A surface Ta atom (bonded to 5 N, and to F of the adsorbate; 0.5 Å below the adsorbate-free surface's top heavy atom; one of 3 alike) beside reacted ClF3 (split into Cl (on Ta) and 3 × F (on Ta)) on bare cubic TaN(100), distorted (coverage 0.65 per nm²) was studied in PBEsol ΔSCF on r2SCAN+rVV10 geometries (remark: its lab check passed, but had no case like this; the thin slab distorts; the surface is metastable, as it has a lower form; the slab is probably too thin, so it may be 0.4 eV off; its calibration, in a metal, may not carry over; other products may be lower), where its binding energy Eb of the tantalum 4f7/2 level with respect to the Fermi energy after calibration to one experimental line equals 24.13 eV.